Computed values

Formula & Symmetry & Case & Theory & Remark & Result \\
\hline
4Hc-tantalum(IV) selenide & P6$_{3}$mc & Ge$_{Se}$ center (site 2 of 4), dopant: Ge, 4.17% & HSE06 & - & D(E) averaged from about 0.4 eV below to about 0.4 eV above E$_{F}$ 0.541 states/eV per atom \\
gupeiite (triiron silicide) & - & Pd$_{Fe}$ center (next to 8 Fe), dopant: Pd, 8.33% & PBEsol & - & D(E) averaged from about 0.4 eV below to about 0.4 eV above E$_{F}$ 0.956 states/eV per atom; spin polarisation of the electronic states near the Fermi level 8.03 %; net spin magnetization integrated over the cell 17.35 Bohr magnetons; max. atomic spin moment m$_{s}$ 2.486 Bohr magnetons \\
Rh3Cu3S8 & R-3m & neutral Rh-on-Cu antisite (4-fold site), 28-atom cell & PBEsol & - & D(E) averaged from about 0.4 eV below to about 0.4 eV above E$_{F}$ 0.577 states/eV per atom \\
Ta$_{4}$MoSe$_{10}$ & Cm & Nb$_{Ta}$ center (site 3 of 4), 1 out of 12 & r2SCAN & - & D(E) averaged from about 0.4 eV below to about 0.4 eV above E$_{F}$ 0.525 states/eV per atom \\
Ni$_{2}$Cu$_{3}$Al$_{3}$ & P$\bar{6}$2m & Ga$_{Al}$ center, 1 out of 9 & r2SCAN & - & D(E) averaged from about 0.4 eV below to about 0.4 eV above E$_{F}$ 0.292 states/eV per atom \\
Rh$_{3}$InPbS$_{2}$ & R$\bar{3}$m & V$_{Pb}$[0] center, supercell of 28 atoms & PBEsol & - & D(E) averaged from about 0.4 eV below to about 0.4 eV above E$_{F}$ 0.470 states/eV per atom \\
CuAl7 & Fm-3m & - & PBEsol & - & D(E) averaged from about 0.4 eV below to about 0.4 eV above E$_{F}$ 0.377 states/eV per atom \\
Au$_{6}$CuSn$_{12}$ & R$\bar{3}$ & - & PBEsol & doubtful & D(E) averaged from about 0.4 eV below to about 0.4 eV above E$_{F}$ 0.396 states/eV per atom \\
Sc3SeS2 & Immm & - & HISS & - & D(E) averaged from about 0.4 eV below to about 0.4 eV above E$_{F}$ 0.421 states/eV per atom \\
HfNi4Al3 & P4/mmm & - & mBEEF & - & D(E) averaged from about 0.4 eV below to about 0.4 eV above E$_{F}$ 0.508 states/eV per atom \\
L12 PtCu$_{3}$ & - & Sc$_{Cu}$ center, 1 out of 24 & LDA & - & D(E) averaged from about 0.4 eV below to about 0.4 eV above E$_{F}$ 0.341 states/eV per atom \\
SrZn$_{3}$Ga$_{9}$ & C2/m & - & PBEsol & - & D(E) averaged from about 0.4 eV below to about 0.4 eV above E$_{F}$ 0.348 states/eV per atom; G$_{H}$ 11.59 GPa; aggregate Young's modulus Y (VRH) 32.57 GPa; polycrystalline Poisson's ratio ν (Hill average) 0.405 \\
YMnC$_{2}$ & P6$_{3}$/mmc & V$_{C}$[0] center, supercell of 32 atoms & r2SCAN & - & D(E) averaged from about 0.4 eV below to about 0.4 eV above E$_{F}$ 0.332 states/eV per atom; spin polarisation of the electronic states near the Fermi level 1.66 %; max. atomic spin moment m$_{s}$ 3.089 Bohr magnetons \\
Zr4CN3 & P4/mmm & Ge substituting for C, 1 in 4 & SOGGA11 & - & D(E) averaged from about 0.4 eV below to about 0.4 eV above E$_{F}$ 0.309 states/eV per atom \\
Hf$_{3}$Ti$_{3}$Ni$_{4}$Zn$_{2}$ & I4/mmm & - & r2SCAN & - & D(E) averaged from about 0.4 eV below to about 0.4 eV above E$_{F}$ 1.082 states/eV per atom \\
MnFe$_{5}$Co$_{6}$ & Immm & B$_{i}$[0] center, supercell of 24 atoms & r2SCAN & - & D(E) averaged from about 0.4 eV below to about 0.4 eV above E$_{F}$ 0.370 states/eV per atom; spin polarisation of the electronic states near the Fermi level -21.60 %; net spin magnetization integrated over the cell 56.12 Bohr magnetons; max. atomic spin moment m$_{s}$ 3.144 Bohr magnetons \\